Calculated properties

1. bare Ge(001)-2×1 surface, reaction In(CH3)3(g) → In(CH3)2* + CH3* (dissociative adsorption; the two halves go to the two atoms of one dimer) at whichever two nearby dimer atoms give the lowest path (bare Ge and bare Ge), lateral cell area of 2.56 nm²: r2SCAN+rVV10 In–Ge distance for the bond formed in the reaction, in the product 2.61 Å, C–Ge distance for the bond formed in the reaction, in the product 1.97 Å
2. the reaction Ti(C6H6)2* → Ti(C6H6)* + C6H6* on Si-terminated C54-TiSi2(111) precovered with 7.7 CH3 per nm², 1.82 nm² cell: harmonic transition-state theory on optB88-vdW//rev-vdW-DF2 (remark: the same calculation in rev-vdW-DF2 missed its lab check on clean surfaces' barriers; the surface itself rearranges; may be too fast, as any rise to the separated fragments isn't counted) log10 k_fwd (s⁻¹) at 200 °C -6.7, log10 k_fwd (s⁻¹) at 300 °C -3.3, log10 k_fwd (s⁻¹) at 400 °C -0.9, log10(reaction probability per collision from the gas) at 300 °C, site blocking by the layer ignored -14.0
3. Si–Si bond oxidation by H2O2 in the presence of NH3 in water (SiH2F-SiH3 cluster model of Si), stepwise oxidation mechanism, with 3 additional explicit waters, etchant as a preformed complex at 1 M: r2SCAN-D4/SMD//B3LYP-D4 (remark: this method missed its lab check) Gibbs free energy of the reactant complex relative to the separated reactants at 25 °C 19.0 kJ mol⁻¹, G(TS1) − ΣG(isolated reactants) at 25 °C (Si–O bond formation and 2 H transfers) 16.1 kJ mol⁻¹, Gibbs free energy change for forming the intermediate adduct from the separated reactants at 25 °C -5.6 kJ mol⁻¹, ΔG(TS2) vs. separated reactants (Si–O formation, Si–Si and O–O scission, H transfer, 25 °C) -8.2 kJ mol⁻¹, Gibbs free energy of the product complex relative to the separated reactants at 25 °C -518.3 kJ mol⁻¹
4. o-HfO2 (Pca21), Sr_Hf, μ_tot(q = +1) = 1 μB, μ_tot(q = 0) = 0 μB: HSE06 hybrid DFT (remark: the same atoms are lower as another defect) donor level (0/+1) above Ev 0.72 eV, donor level (0/+1) below Ec 5.37 eV